Calculated properties

RPBE//r2SCAN+rVV10 predicts that the removal of one surface atom as SiBr3(g) on initially bare Si(111), with adatoms and rest atoms (2×2), after adsorbing 10.4 Br per nm² (1.53 nm² cell) (remark: not checked against measurements; a rebuilt layer, which a real surface needn't reach; an upper bound) has a removal energy (at the easiest site found, with any ligands taken from the surface) of 0.76 eV.

rev-vdW-DF2//r2SCAN+rVV10 predicts that the removal of one surface atom as Zr(g) on O/ZrN(100) with 7.2 O atoms nm⁻² adsorbed on the originally clean surface (0.84 nm² slab cell) (remark: not checked against measurements; a rebuilt layer, which a real surface needn't reach; an upper bound; the slab may be too thin) has a removal energy (at the easiest site found, with any ligands taken from the surface) of 11.19 eV.

r2SCAN+rVV10 gives the removal of one surface atom as InCl3(g) on initially clean amorphous InGaZnO4 with 6.0 O atoms per nm² each replaced by 2 Cl (1.16 nm² slab cell) (remark: not checked against measurements; a rebuilt layer, which a real surface needn't reach; an upper bound; one patch of a glass that a learned potential made) a removal energy (at the easiest site found, with any ligands taken from the surface) of 0.98 eV.

r2SCAN+rVV10 predicts that the removal of one surface atom as Ti(g) on rearranged form of bare C54-TiSi2(001), after adsorbing 3.8 O per nm² (1.57 nm² cell) (remark: not checked against measurements; a rebuilt layer, which a real surface needn't reach; an upper bound) has a removal energy (at the easiest site found, with any ligands taken from the surface) of 7.30 eV.

r2SCAN+rVV10 predicts that the removal of one surface atom as SiH(g) on (000-1) face of 4H-SiC with one H on each top C atom, after adsorbing 4.1 H atoms per nm² (0.98 nm² slab cell) (remark: not checked against measurements; a rebuilt layer, which a real surface needn't reach; an upper bound; on the hexagonally stacked one of this polytype's two terraces) has a removal energy (at the easiest site found, with any ligands taken from the surface) of 9.14 eV.

RPBE//r2SCAN+rVV10 gives the removal of one surface atom as GaCl3(g) on GaN(0001) having three Ga–NH2 and one Ga–NH3 per four top-layer Ga atoms, with 5.7 Ga–NH2 per nm² then converted to Ga–Cl (1.05 nm² slab cell) (remark: not checked against measurements; an upper bound; the polar slab has an unscreened field) a removal energy (at the easiest site found, with any ligands taken from the surface) of 3.18 eV.

HSE06//r2SCAN+rVV10 gives the removal of one surface atom as AlF3(g) on rearranged form of fluorinated α-Al2O3(1-102), with terminal F and bridging F, after adsorbing 1.6 HF per nm² (1.22 nm² cell) (remark: not checked against measurements; a rebuilt layer, which a real surface needn't reach; an upper bound) a removal energy (at the easiest site found, with any ligands taken from the surface) of 2.60 eV.

RPBE//r2SCAN+rVV10 gives the removal of one surface atom as Nb(g) on initially bare Nb(110), after adsorbing 13.0 O per nm² (0.92 nm² cell) (remark: not checked against measurements; an upper bound) a removal energy (at the easiest site found, with any ligands taken from the surface) of 6.19 eV.

rev-vdW-DF2//r2SCAN+rVV10 predicts that the removal of one surface atom as Ta(g) on (100) face of cubic TaN carrying 20.8 adsorbed oxygen atoms per nm², with no adsorbates beforehand (0.77 nm² slab cell) (remark: not checked against measurements; a rebuilt layer, which a real surface needn't reach; an upper bound; r2SCAN+rVV10's magnetism here may be an artefact; the slab may be too thin; the starting surface has a lower form) has a removal energy (at the easiest site found, with any ligands taken from the surface) of 10.95 eV.

r2SCAN+rVV10 predicts that the removal of one surface atom as SiO(g) on 6.5 O atoms nm⁻² on initially bare Si0.5Ge0.5(100) with p(2×2) buckled dimers (1.23 nm² slab cell) (remark: not checked against measurements; a rebuilt layer, which a real surface needn't reach; an upper bound; one random arrangement of the alloy) has a removal energy (at the easiest site found, with any ligands taken from the surface) of 3.53 eV.

RPBE//r2SCAN+rVV10 predicts that the removal of one surface atom as ZrBr4(g) on rearranged m-ZrO2(001) slab with HBr adsorbed on the bare surface at an areal density of 8.4 nm⁻² (1.07 nm² slab cell) (remark: not checked against measurements; a rebuilt layer, which a real surface needn't reach; an upper bound) has a removal energy (at the easiest site found, with any ligands taken from the surface) of 0.11 eV.

r2SCAN+rVV10 predicts that the removal of one surface atom as HfF(g) on F/HfN(100) with 19.6 F atoms nm⁻² adsorbed on the originally clean surface (0.81 nm² slab cell) (remark: not checked against measurements; a rebuilt layer, which a real surface needn't reach; an upper bound; the slab may be too thin) has a removal energy (at the easiest site found, with any ligands taken from the surface) of 7.83 eV.

rev-vdW-DF2//r2SCAN+rVV10 predicts that the removal of one surface atom as H2O(g) on fluorinated monoclinic HfO2(001) with a bridging F density of 7.6 nm⁻², after HF adsorption at 3.8 nm⁻² (1.05 nm² slab cell) (remark: not checked against measurements; an upper bound; the starting surface has a lower form) has a removal energy (at the easiest site found, with any ligands taken from the surface) of 1.76 eV.

rev-vdW-DF2//r2SCAN+rVV10 gives the removal of one surface atom as H2O(g) on initially bare rutile GeO2(110), after adsorbing 5.6 HF per nm² (1.07 nm² cell) (remark: not checked against measurements; an upper bound; sensitive to the slab's thickness) a removal energy (at the easiest site found, with any ligands taken from the surface) of 3.30 eV.

rev-vdW-DF2//r2SCAN+rVV10 gives the removal of one surface atom as InI3(g) on I/InP(110) with 2.7 I atoms nm⁻² adsorbed on the originally clean surface (1.47 nm² slab cell) (remark: not checked against measurements; a rebuilt layer, which a real surface needn't reach; an upper bound) a removal energy (at the easiest site found, with any ligands taken from the surface) of 4.50 eV.

r2SCAN+rVV10 gives the removal of one surface atom as H2O(g) on HBr/anatase-TiO2(001) (coverage 7.0 nm⁻², clean starting surface) (1.28 nm² slab cell) (remark: not checked against measurements; a rebuilt layer, which a real surface needn't reach; an upper bound; the starting surface has a lower form) a removal energy (at the easiest site found, with any ligands taken from the surface) of 1.18 eV.

RPBE//r2SCAN+rVV10 gives the removal of one surface atom as SiF4(g) on reconstructed F/NH-containing amorphous Si3N4 with 5.2 nm⁻² of adsorbed HF (1.16 nm² slab cell) (remark: not checked against measurements; a rebuilt layer, which a real surface needn't reach; an upper bound; one patch of a glass that a learned potential made) a removal energy (at the easiest site found, with any ligands taken from the surface) of 2.11 eV.

r2SCAN+rVV10 gives the removal of one surface atom as Ti(g) on initially bare TiN(100), after adsorbing 16.8 S per nm² (0.71 nm² cell) (remark: not checked against measurements; a rebuilt layer, which a real surface needn't reach; an upper bound; the slab may be too thin) a removal energy (at the easiest site found, with any ligands taken from the surface) of 10.71 eV.

rev-vdW-DF2//r2SCAN+rVV10 gives the removal of one surface atom as H2O(g) on rearranged form of fluorinated hexagonal La2O3(0001), with F, after adsorbing 1.7 HF per nm² (1.20 nm² slab cell) (remark: not checked against measurements; a rebuilt layer, which a real surface needn't reach; an upper bound) a removal energy (at the easiest site found, with any ligands taken from the surface) of 1.25 eV.

rev-vdW-DF2//r2SCAN+rVV10 predicts that the removal of one surface atom as Ru(g) on Ru(10-10) + 1.1 Br/nm² (adsorbed on the bare surface) (0.92 nm² slab cell) (remark: not checked against measurements; an upper bound; its electronic state is in doubt; r2SCAN+rVV10's magnetism here may be an artefact) has a removal energy (at the easiest site found, with any ligands taken from the surface) of 8.35 eV.

RPBE//r2SCAN+rVV10 gives the removal of one surface atom as Co(g) on Co(0001) + 4.8 Cl/nm² (adsorbed on the bare surface) (0.63 nm² slab cell) (remark: not checked against measurements; an upper bound) a removal energy (at the easiest site found, with any ligands taken from the surface) of 5.17 eV.

r2SCAN+rVV10 gives the removal of one surface atom as GeF(g) on OH/H-terminated Ge(100)-(2×1), one OH and one H per dimer with the OH all on one side of the row, with 2.3 OH per nm² replaced by F (1.28 nm² slab cell) (remark: not checked against measurements; an upper bound) a removal energy (at the easiest site found, with any ligands taken from the surface) of 4.88 eV.

RPBE//r2SCAN+rVV10 predicts that the removal of one surface atom as CCl(g) on initially bare diamond(100), with symmetric dimers (2×1), after adsorbing 7.9 Cl per nm² (1.01 nm² cell) (remark: not checked against measurements; an upper bound; its electronic state is in doubt; r2SCAN+rVV10's magnetism here may be an artefact) has a removal energy (at the easiest site found, with any ligands taken from the surface) of 6.88 eV.

HSE06//r2SCAN+rVV10 gives the removal of one surface atom as TiF4(g) on initially bare tetragonal SrTiO3(001), SrO-ended, after replacing 2.5 O per nm² by 2 F each (1.21 nm² cell) (remark: not checked against measurements; an upper bound) a removal energy (at the easiest site found, with any ligands taken from the surface) of 7.79 eV.